[PBE] TaNbCN (P-6, No. 174), +2% uniaxial strain along [0001], other dimensions held: density of states within about 0.4 eV of the Fermi energy = 0.355 states/eV per atom, energy relative to the unstrained structure = 8.353 meV atom⁻¹, applied uniaxial stress (σ > 0 for tension) = 11.31 GPa